MS-B86bl predicts that CaRuRhAs2(100) surface [I-4m2] (8.2 Å film) has a WF of 4.16 eV.
r2SCAN+rVV10+SOC predicts that a neutral vanadium-on-tantalum antisite defect (site 2 of 3) in VTaC2 [P4mm] (48-atom cell) has a DOS within ~0.4 eV of E_F of 0.440 states/eV per atom.
DFT-PBEsol predicts that a slab cut parallel to the (001) plane of CaPd2Sn (about 11 Å thick (on the ordered crystal's own axes), with Sr for the outermost Ca) has a WF of 2.45 eV.
hybrid DFT (HSE06) predicts that a neutral Ge vacancy (site 2 of 4) in Ge4Bi3InTe10 [Pm] (36-atom cell) has a DOS within ~0.4 eV of E_F of 0.212 states/eV per atom.
HSE06+D3(BJ) gives the point defect Sb_Se (next to 1 Hf and 2 Sn) in Hf2ZrSn2Se10 [P-1] (1 in 20) (remark: doubtful: it includes the strain energy of another functional's geometry) an energy of substitution of 1.60 eV.
LDA (VWN) gives V4Mo [R-3m] a DOS within ~0.2 eV of E_F of 1.391 states/eV per atom.
r2SCAN+rVV10 gives the point defect Sb_S (site 2 of 3) in Y3CuSiS7 [P63] (1 in 14) (remark: doubtful: it includes the strain energy of another functional's geometry) an energy of substitution of 4.05 eV.
optB88-vdW gives Cu substituting for Ni in Ru3IrNiAl5 [P4mm] (1 in 4) (remark: doubtful: it includes the strain energy of another functional's geometry) an energy of substitution of 0.66 eV.